- cubic perovskite strontium tin oxide: r2SCAN+rVV10 computed VBM–CBM gap 2.30 eV; vs measured: SrSnO3 (perovskite, Pnma): optical gap = 4.06 eV